1. Co(CO)3(NO) on clean RuAl(110), non-dissociative adsorption, θ = 1.00 nm⁻²: r2SCAN+rVV10 (remark: at best metastable, as a reacted form is lower in r2SCAN+rVV10) shortest Co_ads–Ru_surf bond distance 2.57 Å, shortest Co_ads–Al_surf bond distance 2.45 Å, shortest C_ads–Al_surf bond distance 2.25 Å, shortest O_ads–Ru_surf bond distance 2.13 Å, shortest C_ads–Ru_surf bond distance 2.07 Å, shortest N_ads–Ru_surf bond distance 1.98 Å
2. Co(CO)3(NO) adsorbed on bare Ru(0001), coverage 0.99 per nm², intact: rev-vdW-DF2 (remark: partly dissociated, with a bond stretched by over 18%) shortest Co_ads–Ru_surf bond distance 2.48 Å